With r²SCAN+D3(BJ), we obtain for C5H4F2OS2 (C2/c, monoclinic) a volume of 12.8 Å^3/atom.